{"formula": "cinnabar-type mercury(II) selenide", "xc": "PBEsol, with HSE06's band energies", "μh ⊥ c (tetragonal, trigonal or hexagonal) [cm2/V·s]": 10}